hexagonal zirconium monotelluride (ZrTe) (space group No. 194) was studied in HSE06, where its calculated band gap equals 0.00 eV.